First-principles data

At the ωB97M-V//r²SCAN+rVV10 level, the etch step (*O)2SiF2 + HF(g) + H2O(g) → (*O)SiF3 + *OH + H2O(g) (HF breaking the Si-O back bond, with H2O as the proton's relay; once the site has reacted with 1 HF) on OH-terminated a-SiO₂, 4.1 OH/nm² (at a site where one Si atom starts bonded to F at 1.57, F at 1.57, O at 1.61, O at 1.61 Å, 1.45 nm² cell) (remark: r2SCAN+rVV10 missed its lab check on barriers; one patch of a glass that a learned potential made; one site of one small amorphous model; the surface is metastable, as it has a lower form) shows an activation barrier (from the adsorbed state) of 0.87 eV, a transition-state energy (relative to the separated reactants) of -0.38 eV and a reverse barrier (from the adsorbed products) of 0.93 eV.